Calculated properties

Q: What does AM05 give for RbLiZnS2 (I-4m2)?
A: The enthalpy of formation is -1.23 eV atom⁻¹.

Q: What does GGA-PBEsol give for RaP2O6 (P-31m)?
A: The enthalpy of formation is -2.41 eV atom⁻¹.

Q: What does r²SCAN give for NaGaTe2 (Cccm)?
A: The enthalpy of formation is -0.65 eV atom⁻¹.

Task: estimate the TM result for CuVF6 (R-3).
Answer: enthalpy of formation -2.40 eV atom⁻¹

Task: estimate the GGA-PBEsol result for MnAl2HfO6 (R3) (remark: not the ground state).
Answer: enthalpy of formation -2.79 eV atom⁻¹

Task: estimate the DFT-LDA result for Au2AgCu2Ga2 (C2/m).
Answer: enthalpy of formation -0.10 eV atom⁻¹

Task: estimate the MS0 result for NbTiMoS6 (P3m1) (remark: doubtful: it includes the strain energy of another functional's geometry).
Answer: enthalpy of formation -1.03 eV atom⁻¹

Q: What does r2SCAN+SOC give for MgAgZn2Se4 (Ama2) (remark: doubtful: it includes the strain energy of another functional's geometry)?
A: The enthalpy of formation is -0.73 eV atom⁻¹.

Task: estimate the r2SCAN+SOC result for Ta2VMo5 (I4/mmm).
Answer: enthalpy of formation -0.15 eV atom⁻¹

Q: What does MACE-MPA-0 (machine-learned potential) give for USb2O6 (P-3m1)?
A: The enthalpy of formation is -2.15 eV atom⁻¹.

Q: What does DFT-LDA give for Ta2S5 (C2/c) (remark: doubtful: it includes the strain energy of another functional's geometry)?
A: The enthalpy of formation is -1.02 eV atom⁻¹.

Q: What does AM05 give for Pt5NiPdSi2 (I-4m2) (remark: doubtful: it includes the strain energy of another functional's geometry)?
A: The enthalpy of formation is -0.36 eV atom⁻¹.